Simulation summary

crystal & symmetry & case & theory & remark & result \\
\hline
(110) tetragonal KTaN2 surface & I-42d & 4.1 Å slab & HSE06 & - & mean distance to the nearest neighbour 2.054 Å; distance between the film's outermost nuclei 2.744 Å; shortest distance between two atoms 1.777 Å \\
(101) tetragonal CaNi2Cu4 surface & I4/mmm & 11.3 Å slab & HSE06 & - & density of states within about 0.2 eV of the Fermi level 0.272 states/eV per atom \\
ZrPtSSe3 & Cm & - & MS-PBEl & doubtful & hole mass (harmonic mean over directions) 0.490 m_e \\
Y7CoI12 & R-3 & neutral I vacancy (site 1 of 2), 40-atom cell, from the pure elements & HSE06 & doubtful: it includes the strain energy of another functional's geometry & defect formation energy 3.21 eV \\
(100) orthorhombic Co2Pt surface & Pnma & 5.1 Å slab & PBEsol+DMFT & - & largest lasting moment of a d shell in the paramagnet 1.582 μB; largest instantaneous moment of a d shell 1.885 μB; mass enhancement of the quasiparticles 4.171 \\
orthorhombic Ca2Rh4InSb3 & C222 & Pb replacing Sb (4-fold site), 1 out of 9 & r²SCAN & - & density of states within about 0.4 eV of the Fermi level 0.574 states/eV per atom \\
cubic In15FeP16 & I-43m & - & r2SCAN+rVV10 & - & calculated widest gap near the Fermi level 0.560 eV; calculated gap between filled and empty levels 0.560 eV \\
trigonal Ti12Al4C7P & P-3m1 & intermediate pair configuration & r2SCAN+D3(BJ)-ATM & - & density of states within about 0.4 eV of the Fermi level 0.342 states/eV per atom \\
monoclinic Cu8Sn3 & C2/m & - & r²SCAN & - & density 9.056 g/cm³; mean distance to the nearest neighbour 2.664 Å; lattice constant a 8.550 Å; lattice constant b 3.789 Å; lattice constant c 10.05 Å; β of the conventional cell 103.2 ° \\
tetragonal Ba3Ge2Te6 & I4/mmm & - & MS-B86bl & - & density of states within about 0.4 eV of the Fermi level 0.241 states/eV per atom \\
(100) monoclinic Ni4ZnAl surface & C2/m & 7.6 Å slab & PBEsol & - & surface energy 2.32 J/m2 \\
rhombohedral PbSnS2 & R3m & N replacing S (6-fold site), 1 out of 14 & HSE06 & doubtful: it includes the strain energy of another functional's geometry & substitution energy 3.57 eV \\